Simulation summary

Ni2HfZrS6 [P3m1]; r2SCAN+rVV10; density 5.05 g/cm³; energy above competing phases 67 meV/atom; cohesive energy 5.31 eV/atom; states at Fermi level 0.23 per eV per atom
Fe<sub>5</sub>Ga<sub>2</sub>O<sub>10</sub> [C2]; r2SCAN+U; density 5.25 g/cm³
ordered inverse spinel Mg<sub>2</sub>VO<sub>4</sub> [P4<sub>1</sub>22]; r²SCAN; density 3.70 g/cm³; energy above competing phases 22 meV/atom; cohesive energy 5.62 eV/atom [experiment: Mg2VO4 (spinel, Fd-3m): density 3.66 g/cm³ (X-ray density)]
Ni<sub>2</sub>ZrO<sub>4</sub> [P4/mmm]; r2SCAN+U; density 6.02 g/cm³; energy above competing phases 321 meV/atom
Sc<sub>2</sub>W<sub>3</sub>N<sub>6</sub> [P6<sub>3</sub>/mmc]; r²SCAN; density 9.94 g/cm³; cohesive energy 6.43 eV/atom; states at Fermi level 0.176 per eV per atom
TcClF<sub>3</sub> [Imm2]; r2SCAN+rVV10; density 4.13 g/cm³; cohesive energy 4.13 eV/atom
C15 TaV<sub>2</sub> [Fd-3m]; r²SCAN; density 10.50 g/cm³; energy above competing phases 15 meV/atom; cohesive energy 5.89 eV/atom; states at Fermi level 1.72 per eV per atom
In<sub>2</sub>SiO<sub>5</sub> [P2<sub>1</sub>/c]; r²SCAN; density 5.31 g/cm³; energy above competing phases 92 meV/atom; cohesive energy 5.17 eV/atom
AlGe<sub>5</sub>Bi<sub>2</sub> [Pm]; r2SCAN+rVV10; density 6.57 g/cm³; energy above competing phases 51 meV/atom; cohesive energy 3.59 eV/atom; states at Fermi level 0.11 per eV per atom
strontium peroxide (SrO<sub>2</sub>) [I4/mmm]; r²SCAN; density 4.76 g/cm³; energy above competing phases 9 meV/atom; cohesive energy 4.58 eV/atom [experiment: density 4.71 g/cm³ (tetragonal, X-ray density)]
BaZrSe<sub>2</sub>S [Pnma]; r2SCAN+rVV10; density 5.29 g/cm³; energy above competing phases 2 meV/atom; cohesive energy 5.36 eV/atom
CuSc<sub>3</sub>O<sub>6</sub> [Imma]; r²SCAN; density 4.24 g/cm³; energy above competing phases 30 meV/atom; cohesive energy 6.32 eV/atom
CaMgRh<sub>2</sub>O<sub>5</sub> [Pbam]; r²SCAN; density 6.02 g/cm³; energy above competing phases 58 meV/atom; cohesive energy 5.10 eV/atom
pseudobrookite ferric titanate; r²SCAN; density 4.38 g/cm³; energy above competing phases 37 meV/atom; cohesive energy 5.79 eV/atom [experiment: density 4.39 g/cm³ (pseudobrookite, calculated from unit cell, X-ray)]
Cu<sub>3</sub>MoO<sub>6</sub> [P2<sub>1</sub>/c]; r²SCAN; density 5.00 g/cm³; energy above competing phases 34 meV/atom; cohesive energy 4.70 eV/atom
ZnIn<sub>2</sub>SiN<sub>4</sub> [Pna2<sub>1</sub>]; r²SCAN; density 6.19 g/cm³; energy above competing phases 57 meV/atom; cohesive energy 4.24 eV/atom
SrRuO5 [P4/nmm]; r²SCAN; density 4.12 g/cm³; energy above competing phases 176 meV/atom; cohesive energy 4.56 eV/atom
tetragonal cesium azide; r2SCAN+rVV10; density 3.46 g/cm³; cohesive energy 4.04 eV/atom [experiment: density 3.5 g/cm³ (approximate)]
Y<sub>4</sub>GaN<sub>5</sub> [Cmcm]; r²SCAN; density 5.74 g/cm³; cohesive energy 5.84 eV/atom
RuAu3P3 [P-1]; r2SCAN+rVV10; density 11.41 g/cm³; energy above competing phases 100 meV/atom; cohesive energy 4.36 eV/atom; states at Fermi level 0.17 per eV per atom
Zn<sub>3</sub>HfS<sub>5</sub> [Pmma]; r2SCAN+rVV10; density 4.94 g/cm³; energy above competing phases 65 meV/atom; cohesive energy 4.20 eV/atom
Ca<sub>3</sub>ScAlSb<sub>4</sub> [Pnma]; r²SCAN; density 4.32 g/cm³; energy above competing phases 47 meV/atom; cohesive energy 3.67 eV/atom
Cu<sub>3</sub>TaO<sub>4</sub> [R-3]; r²SCAN; density 7.24 g/cm³; energy above competing phases 99 meV/atom; cohesive energy 5.42 eV/atom
Mg<sub>2</sub>Ge<sub>2</sub>O<sub>4</sub>(O<sub>2</sub>) [Pmma]; r²SCAN; density 3.49 g/cm³; energy above competing phases 627 meV/atom; cohesive energy 4.55 eV/atom [experiment: Mg2Ge2O4(O2) (ilmenite, R-3): density 4.97 g/cm³]